First-principles data

monoclinic Ti₂NiAs (P2₁/m, monoclinic) by HSE (remark: doubtful: it includes the strain energy of another functional's geometry) -> ΔHf -0.77 eV/atom
orthorhombic Co₅Cu₇ (Cmmm, orthorhombic) by HSE (remark: doubtful: it includes the strain energy of another functional's geometry) -> ΔHf 0.02 eV/atom
tetragonal ScFe₄As₂ (P4₂/mnm, tetragonal) by HSE (remark: doubtful: it includes the strain energy of another functional's geometry) -> ΔHf -0.26 eV/atom
cubic Cu₃NiSe₄ (P4̄3m, cubic) by r²SCAN -> ΔHf -0.18 eV/atom